{"compound": "WMoGeSi3", "space_group": "P4/mmm", "system": "neutral Si vacancy (next to 1 Mo, 5 Si and 4 W), 48-atom cell, from the pure elements", "method": "optPBE-vdW", "remark": "doubtful: it includes the strain energy of another functional's geometry", "formation energy [eV]": 2.15}
{"compound": "Mo3MnGa2C2", "space_group": "P3m1", "system": "neutral N interstitial, 32-atom cell, from the pure elements", "method": "HSE06", "remark": "doubtful: it includes the strain energy of another functional's geometry", "formation energy [eV]": 0.73}
{"compound": "BiSb2GaTe6", "space_group": "P1", "system": "neutral Sb vacancy (site 1 of 2), 30-atom cell, from the pure elements", "method": "HSE06+D3(BJ)", "remark": "doubtful: it includes the strain energy of another functional's geometry", "formation energy [eV]": 1.60}
{"compound": "PtCo8", "space_group": "I4/mmm", "system": "O(i)[0], Co-rich limit, 27-atom supercell", "method": "r2SCAN", "formation energy [eV]": -0.48}
{"compound": "Ag3Na2KP2", "space_group": "R-3m", "system": "V(Na)[0], 32-atom supercell, referenced to the pure elements", "method": "optB86b-vdW", "remark": "doubtful: it includes the strain energy of another functional's geometry", "formation energy [eV]": 1.81}
{"compound": "Al5Rh4Ir", "space_group": "P4/mmm", "system": "V(Al)[0] (site 2 of 3), 40-atom supercell, referenced to the pure elements", "method": "SevenNet-0 (machine-learned potential)", "formation energy [eV]": 2.79}
{"compound": "Zn3Cd2S3Se2", "space_group": "Imm2", "system": "V(Se)[0] (next to 4 Zn), 30-atom supercell, referenced to the pure elements", "method": "HSE06", "remark": "doubtful: it includes the strain energy of another functional's geometry", "formation energy [eV]": 3.56}
{"compound": "GaIn6P4As3", "space_group": "Cm", "system": "As(In)[0] (site 5 of 6), 42-atom supercell, referenced to the pure elements", "method": "r2SCAN+D3(BJ)", "remark": "doubtful: it includes the strain energy of another functional's geometry", "formation energy [eV]": 2.14}
{"compound": "Zn5HgSe6", "space_group": "P1", "system": "Hg(Zn)[0] (site 1 of 5), 24-atom supercell, referenced to the pure elements", "method": "PET-OMAD-S+D3(BJ) (machine-learned potential)", "formation energy [eV]": 1.03}
{"compound": "Mo3K2As3", "space_group": "P-6m2", "system": "H(i)[0], 32-atom supercell, referenced to the pure elements", "method": "r2SCAN", "formation energy [eV]": -0.60}
{"compound": "Rb2HgC4N4", "space_group": "I41/amd", "system": "neutral C-on-N antisite, 44-atom cell, from the pure elements", "method": "PBEsol+D3(BJ)", "remark": "doubtful: it includes the strain energy of another functional's geometry", "formation energy [eV]": 5.63}
{"compound": "CuAgAuY3Mg3", "space_group": "P3", "system": "B(i)[0], 27-atom supercell, referenced to the pure elements", "method": "r2SCAN", "formation energy [eV]": 0.84}
{"compound": "Al5Ag3", "space_group": "P1", "system": "V(Al)[0] (site 5 of 5), Ag-rich limit, 32-atom supercell", "method": "r2SCAN-L", "remark": "doubtful: it includes the strain energy of another functional's geometry", "formation energy [eV]": 0.84}
{"compound": "Sn3La3Ca2", "space_group": "P63/mcm", "system": "V(La)[0], 32-atom supercell, referenced to the pure elements", "method": "HSE06", "remark": "doubtful: it includes the strain energy of another functional's geometry", "formation energy [eV]": 2.68}
{"compound": "FePt3Ni12", "space_group": "I4/mmm", "system": "neutral Ni vacancy (next to 2 Fe, 8 Ni and 2 Pt), 32-atom cell, from the pure elements", "method": "r2SCAN", "formation energy [eV]": 1.47}
{"compound": "AuCa2Sr2", "space_group": "C2/m", "system": "V(Ca)[0] (site 2 of 2), 30-atom supercell, referenced to the pure elements", "method": "HSE06", "remark": "doubtful: it includes the strain energy of another functional's geometry", "formation energy [eV]": 0.81}
{"compound": "MoV2B6", "space_group": "P6/mmm", "system": "v(Mo)[0], 54-atom supercell, referenced to the pure elements", "method": "r2SCAN+SOC", "formation energy [eV]": 0.33}
{"compound": "Pb7Se5Te2", "space_group": "C2/m", "system": "V(Pb)[0] (site 4 of 4), 42-atom supercell, referenced to the pure elements", "method": "optPBE-vdW", "remark": "doubtful: it includes the strain energy of another functional's geometry", "formation energy [eV]": 2.07}
{"compound": "Al8LaCa3", "space_group": "R3m", "system": "V(Al)[0] (site 4 of 4), 48-atom supercell, referenced to the pure elements", "method": "PBEsol", "formation energy [eV]": 1.52}
{"compound": "Sn3Zr2S3Se7", "space_group": "P1", "system": "V(Se)[0] (site 4 of 7), 30-atom supercell, referenced to the pure elements", "method": "rVV10", "remark": "doubtful: it relaxed to a cell whose proportions differ from the given one's by over 8%", "formation energy [eV]": 0.68}
{"compound": "Y3LaAs4", "space_group": "Cmmm", "system": "V(Y)[0] (site 1 of 2), 48-atom supercell, referenced to the pure elements", "method": "HSE06", "remark": "doubtful: it includes the strain energy of another functional's geometry", "formation energy [eV]": 7.48}
{"compound": "La8As5S3", "space_group": "R-3m", "system": "V(As)[0] (site 2 of 3), 32-atom supercell, referenced to the pure elements", "method": "r2SCAN", "formation energy [eV]": 4.32}
{"compound": "Ag15Pt", "space_group": "P-6m2", "system": "C(i)[0], Pt-rich limit, 32-atom supercell", "method": "SG4", "remark": "doubtful: it includes the strain energy of another functional's geometry", "formation energy [eV]": 3.13}
{"compound": "HgCdBe2Te4", "space_group": "I-4", "system": "V(Te)[0], 40-atom supercell, referenced to the pure elements", "method": "PET-OMAD-S (machine-learned potential)", "formation energy [eV]": 2.30}
{"compound": "HfTiSSe3", "system": "neutral S vacancy in a sheet, 36-atom cell, from the pure elements", "method": "r2SCAN", "formation energy [eV]": 2.38}
{"compound": "Sr4GeSeI2", "space_group": "P2/m", "system": "V(Ge)[0], 32-atom supercell, referenced to the pure elements", "method": "MACE-MPA-0 (machine-learned potential)", "formation energy [eV]": 2.25}
{"compound": "CsCrVCl6", "space_group": "P312", "system": "neutral Cl vacancy, 27-atom cell, from the pure elements", "method": "r2SCAN", "formation energy [eV]": 2.89}
{"compound": "Cd3S2Se", "space_group": "Immm", "system": "V(Cd)[0] (site 2 of 2), 30-atom supercell, referenced to the pure elements", "method": "r2SCAN+rVV10", "remark": "doubtful: it includes the strain energy of another functional's geometry", "formation energy [eV]": 3.10}
{"compound": "Mo15Ta", "space_group": "Pm-3m", "system": "Ta(Mo)[0] (site 1 of 4), Ta-rich limit, 32-atom supercell", "method": "HSE06", "remark": "doubtful: it includes the strain energy of another functional's geometry", "formation energy [eV]": -0.70}
{"compound": "In2Ag5Au", "space_group": "Pbam", "system": "V(Au)[0], 32-atom supercell, referenced to the pure elements", "method": "HSE06", "remark": "doubtful: it includes the strain energy of another functional's geometry", "formation energy [eV]": 0.80}
{"compound": "ilmenite SnCdO3", "system": "Cd(Sn)[0], 40-atom supercell, referenced to the pure elements", "method": "r2SCAN", "formation energy [eV]": 5.26}
{"compound": "Co3Ti7", "space_group": "P63mc", "system": "V(Ti)[0] (site 2 of 3), Ti-rich limit, 40-atom supercell", "method": "SevenNet-l3i5 (machine-learned potential)", "formation energy [eV]": 2.09}